First-principles data

With HSE12s, we obtain for tetragonal ScAuHg [P4/mmm] a theoretical electronic band gap of 0.00 eV. Calculations on VO [R-3m] (started as C2/m) with HSE06 yield a theoretical electronic band gap of 0.00 eV. Calculations on trigonal Al₆Se₅S [P3m1] with HSE06+D3 yield a theoretical electronic band gap of 2.08 eV. With PBEsol, we obtain for orthorhombic InAl₄PAs₄ [Imm2] a theoretical electronic band gap of 1.21 eV. With SCAN+rVV10, we obtain for CaCuZn2Se4 [I-42m] (+2.4% uniaxial strain along [110]) a theoretical electronic band gap of 0.00 eV. With r2SCAN, we obtain for trigonal Cs₂RuF₆ [P-3m1] (remark: doubtful: the run may have ended in a false, metastable or unconverged electronic or spin state) a theoretical electronic band gap of 0.00 eV. With MS1, we obtain for rhombohedral TiRhCoGe [R3m] a theoretical electronic band gap of 0.47 eV. Calculations on rhombohedral Y₃ScO₆ [R-3] with DD-r²SCANH yield a theoretical electronic band gap of 7.18 eV. With mBJ, we obtain for monoclinic C₇H₁₀O₅ [P2₁] a theoretical electronic band gap of 6.52 eV. Calculations on rhombohedral Na₄HgP₂ [R-3m] with GW (G0W0 from PBE) yield a theoretical electronic band gap of 1.89 eV. Calculations on monoclinic Cd₅Be₃S₇Te [Cm] (-1% uniaxial strain parallel to [010]) with r²SCAN0 yield a theoretical electronic band gap of 3.25 eV. With PBEsol, we obtain for tetragonal ScIrCoB₂ [I-4m2] a theoretical electronic band gap of 0.00 eV. With HSE06+D3(BJ), we obtain for trigonal Hf₂Pt₂S₃Se₅ [P3m1] (at 2 GPa) a theoretical electronic band gap of 0.46 eV. Calculations on NaCdCl3 [R-3] with DD-PBE0 yield a theoretical electronic band gap of 6.61 eV. With PBEsol+DMFT, we obtain for tetragonal Co₂Pd₂Mn [I4mm] a theoretical electronic band gap of 0.00 eV. With HSE06, we obtain for tetragonal NaMoIn₂F₆ [I4/mmm] a theoretical electronic band gap of 2.66 eV. Calculations on monoclinic SnBiSe₂ [P2₁/m] with OFR2 yield a theoretical electronic band gap of 0.00 eV. With B3PW91, we obtain for C8H6F3NO [P-1] a theoretical electronic band gap of 4.98 eV. Calculations on monoclinic TaMoReSe₆ [Cm] with HSE06+D3(BJ) yield a theoretical electronic band gap of 0.99 eV. With PBEsol, we obtain for monoclinic La₄PdPt₃Si₄ [C2] (+2% (001) biaxial strain, out-of-plane dimension fixed) a theoretical electronic band gap of 0.00 eV. With r2SCAN, we obtain for zircon-type YbAsO₄ (+3% uniaxial strain parallel to [001]) (remark: 4f levels left out) a theoretical electronic band gap of 4.46 eV. Calculations on SrCaSn2O6 [P4/mmm] (on the lattice of BaCaSn2O6) with evGW0@r²SCAN yield a theoretical electronic band gap of 3.58 eV. With AM05, we obtain for rhombohedral NaClF₆ [R-3m] a theoretical electronic band gap of 3.30 eV. Calculations on cubic Hf₄Rh₄Sb₃As [P-43m] with HSE06 yield a theoretical electronic band gap of 1.49 eV. Calculations on rhombohedral La₂PdCuO₆ [R-3] with WC yield a theoretical electronic band gap of 0.00 eV. With HSE06, we obtain for cubic NiAlSn [F-43m] (cell parameters taken from NiAlGe) a theoretical electronic band gap of 0.00 eV. With M05-2X, we obtain for tetragonal La₂CrAlO₆ [P4/mmm] (cell parameters taken from Ac₂CrAlO₆) a theoretical electronic band gap of 7.68 eV. With LDA, we obtain for trigonal Co₅Ni₂Si₂Ge₂ [P3m1] (+2% uniaxial strain parallel to [11-20]) a theoretical electronic band gap of 0.00 eV. With r²SCANh, we obtain for orthorhombic Mg₄Sn₃S₇ [Imm2] (at 1 GPa) a theoretical electronic band gap of 0.69 eV. With PBEsol, we obtain for trigonal Au₄CuIn₅ [P3m1] a theoretical electronic band gap of 0.00 eV. With LDA, we obtain for trigonal Fe₂Si [P-3m1] (+1.6% strain along the [0001] axis, no transverse cell relaxation) a theoretical electronic band gap of 0.00 eV. Calculations on triclinic Rb₂Al₂Se₃S [P1] (at 4 GPa) with HSE06 yield a theoretical electronic band gap of 4.13 eV.